| Compound | Space group | Functional | Result |
|---|---|---|---|
| tetragonal Ge₂Pd₄Y | No. 136 | r2SCAN | mean atomic volume 17.0 Å³ per atom |
| monoclinic LiNiO₂ | No. 12 | r2SCAN+U | electron effective mass at 4° from [101] 1.6 m₀; conduction-band effective mass along b 2.1 m₀; electron effective mass at 4° from [10−1] 8.8 m₀ |